At the rev-vdW-DF2 level, HCl* → Cl* + H* on Cl-precovered Rh(111) (7.0 Cl atoms/nm²) (1.01 nm² surface supercell) (remark: this method missed its lab check on clean surfaces' barriers; it binds differently on the clean surface; the clean surface's value is doubtful) shows a ΔΔE_TS (covered − clean, each vs. gas phase) of 0.50 eV.
At the optB88-vdW//rev-vdW-DF2 level, the reaction Ru(EtCp)2* → Ru(EtCp)* + (EtCp)* on Ru(0001) precovered with 1.3 (EtCp) per nm² (1.59 nm² surface supercell) (remark: the same calculation in rev-vdW-DF2 missed its lab check on clean surfaces' barriers; the clean surface's value is doubtful; DFT didn't follow the whole path) shows a ΔΔE_TS (covered − clean, each vs. gas phase) of 0.02 eV.
According to rev-vdW-DF2, the decomposition of surface-bound MoOCl4 to surface-bound MoOCl3 and Cl on Mo(110) with 3.6 coadsorbed C2H5 per nm² (1.12 nm² surface supercell) (remark: this method missed its lab check on clean surfaces' barriers; the layer rearranges into a higher form than its reference, and a lower one may exist; the clean surface's value is doubtful) has a ΔΔE_TS (covered − clean, each vs. gas phase) of 0.59 eV.